Simulation summary

Ge–Ge bond breaking in GeH2(OH)–GeH3 by neutral HF accompanied by H3O⁺ in aqueous medium, a molecular model of germanium (explicit solvation by 3 extra waters, 1 molar etchant in preassociated form, direct channel, not via an adduct) was studied in ωB97M-V/C-PCM//B3LYP-D4 (remark: this method missed its lab check), where its G(reactant complex) − G(separated reactants) at 25 °C equals 24.4 kJ mol⁻¹, its Gibbs energy of activation Δ‡G at 25 °C referenced to the separated reactants (Ge–F bond making, Ge–Ge bond breaking, 3 hydrogen transfers) equals 177.8 kJ mol⁻¹ and its product-complex free energy at 25 °C, referenced to the free reactants equals 1.8 kJ mol⁻¹.